Q: What does r2SCAN meta-GGA give for a (100)-oriented surface of ordered Hf0.75Zr0.25N [Imm2, No. 44] (6.2 Å film)?
A: The vacuum work function is 4.05 eV.

Task: estimate the GGA-PBEsol result for VCo3N [Pm-3m, No. 221].
Answer: net magnetization 0.89 μB/atom

Q: What does r2SCAN meta-GGA give for Ti5NbRu6 [I4/mmm, No. 139]?
A: The E_f is -0.76 eV atom⁻¹.

Task: estimate the GGA-PBE result for a (100)-oriented surface of ordered Ga0.6Al0.4Sb [I-4m2, No. 119] (8.8 Å film).
Answer: average nearest-neighbor distance ⟨dNN⟩ 2.682 angstrom, distance between the top and bottom atomic planes of the slab 7.219 angstrom and shortest interatomic distance 2.666 angstrom

Task: estimate the GGA-PBEsol result for the point defect Nb_Ti (site 3 of 3) in ordered Hf0.25Ti0.75Si [Pm, No. 6] (16.7% Nb).
Answer: average DOS within approximately ±0.4 eV of the Fermi level 0.394 states/eV per atom

Task: estimate the MACE-MPA-0 (machine-learned potential) result for a neutral Ge-on-Hf antisite in HfGeO4 [Cmmm] (under -0.8% of biaxial strain in the (010) plane (on the ordered crystal's own axes), 24-atom cell, from the pure elements).
Answer: formation enthalpy 5.57 eV

Q: What does GGA-PBE give for the point defect Fe_Ga in ordered In0.75Ga0.25P [Amm2, No. 38] (1 in 4) (remark: doubtful: it includes the strain energy of another functional's geometry)?
A: The substitution energy E_sub is 1.76 eV.

Q: What does GGA-PBE give for Pt3Ni5Si8 [Cm]?
A: The a-axis length is 11.66 angstrom, the unit cell dimension b is 6.904 angstrom and the unit cell dimension c is 5.348 angstrom.

Q: What does GGA-PBE give for the neutral point defect Si_Mn in CaMnSi [P4/nmm, No. 129] (24-atom cell)?
A: The avg. 1NN radial relaxation around the defect (+ outward, − inward) is 0.155 angstrom and the maximum atomic displacement in the host lattice is 0.180 angstrom.

Q: What does AM05 give for a (11-20)-oriented surface of ordered CdS0.75Te0.25 [R-3m, No. 166] (9.7 Å film)?
A: The average DOS within approximately ±0.2 eV of the Fermi level is 0.197 states/eV per atom.

Task: estimate the r²SCAN+rVV10 result for a 2D form of Pt3SSe5 [Cm, No. 8] (1 layer).
Answer: calculated Eg 1.60 eV

Task: estimate the r²SCAN+rVV10 result for the point defect N_O (site 6 of 8) in W2TiMoO8 [Cm, No. 8] (12.5% N).
Answer: average DOS within approximately ±0.4 eV of the Fermi level 0.161 states/eV per atom